First-principles data

We ran r2SCAN+rVV10 on tetragonal Cs2BrF [P4/nmm, tetragonal] and found that its average Bader volume of Cs is 38.5 Å³, its average Bader volume of Br is 50.6 Å³ and its average Bader volume of F is 17.0 Å³.

When tetragonal ScRu2Sn [P4/mmm, tetragonal] is calculated with r²SCAN, the average Sc Bader charge is 1.55 e, the average Ru Bader charge is -1.04 e and the average Sn Bader charge is 0.53 e.